Computed values

hybrid DFT (HSE06) run on scheelite-type SrMoO4 (I41/a) finished: a-axis length = 5.427 angstrom, unit-cell edge length c = 12.06 angstrom, density = 4.629 g/cm3, ⟨dNN⟩ = 1.903 angstrom, shortest O–neighbor distance in the first coordination shell = 1.763 angstrom, maximum distance from O to its first-shell neighbors = 1.763 angstrom [observed: a = 5.38, c = 11.97 Å (scheelite type), density 4.662 g/cm³ (298 K)]
SCAN+rVV10 run on SrCa3O4 (Pm-3m) finished: V/N = 14.7 Å3/atom